Computed values

formula	system	functional	remark	result
α-cristobalite SiO2(101) with 4.9 single silanols per nm²	reaction O-HfCl3* + N2H4 → O-HfCl2(NHNH2)* + HCl (co-reactant's ligand exchange; following O-H* + HfCl4 → O-HfCl3* + HCl; the grafted Hf is bonded to one O and one OH of the surface), 1.63 nm² cell	r2SCAN+rVV10	the saddle may be that of another motion	TS distance between the Hf and N atoms that become bonded 2.05 Å; TS distance between the H and O atoms that become bonded 1.01 Å; TS distance between the H and Cl atoms that become bonded 1.34 Å; R(N-H) in the transition-state geometry, bond broken 1.69 Å; R(O-H) in the transition-state geometry, bond broken 1.61 Å; R(Hf-Cl) in the transition-state geometry, bond broken 4.31 Å
TiN(100) surface without adsorbates	reaction HfCp(NMe2)3 → Hf(C5H5)(NMe2)2* + NMe2* (dissociative adsorption), 1.16 nm² cell	r2SCAN+rVV10	crowded by its periodic images; its electronic state is in doubt	R(Hf-N) in the transition-state geometry, bond broken 3.48 Å; lower bound on the imaginary frequency of the transition state 160 1/cm